| Crystal | Method | Total energy change from the initial state [eV] |
|---|---|---|
| Si: silicon with 1 C and 2 H added, structure 3764b6 | PBEsol | 0.68 |